Simulation summary

When Sr4ZnCdP2As2 (Pm, no. 6) is calculated with r²SCAN+D3(BJ), the hole mass (harmonic mean over directions) is 0.207 m_e and the highest zone-centre vibration of the computed cell is 353.6 cm⁻¹. When CoSn (P2_1/m, no. 11) is calculated with r²SCAN+rVV10, the density of states within about 0.2 eV of the Fermi level is 0.921 states/eV per atom and the mean Fermi velocity is 2.630 10⁵ m/s. When AuCuSn (I4/mmm) is calculated with GGA-PBEsol, the density of states within about 0.2 eV of the Fermi level is 0.296 states/eV per atom, the shear modulus (Hill average) is 34.23 GPa, the Young's modulus (Hill average) is 92.99 GPa, the elastic constant C11 is 142.5 GPa, the elastic constant C12 is 79.18 GPa and the elastic constant C13 is 93.40 GPa. We ran MACE-MPA-0 (machine-learned potential) on LaHgS2 (Pmma, no. 51) (remark: without LO-TO splitting) and found that its top optical phonon is 294 cm⁻¹. We ran PET-OMat-S (machine-learned potential) on ZrCu4Ga (F-43m, no. 216) and found that its energy of formation is -0.13 eV per atom. When Nb2VMo (Fm-3m, no. 225) is calculated with GGA-PBEsol, the bulk modulus is 208 GPa. We ran PBEsol+SOC on Rb2RuClBr5 (I4mm) and found that its density of states within about 0.2 eV of the Fermi level is 0.580 states/eV per atom, its largest spin moment on one atom is 1.338 μB and its largest orbital moment on one atom, in size is 0.228 μB. We ran optB88-vdW on ScPtC2 (P4/nmm, no. 129) and found that its volume is 12.5 Å³ per atom.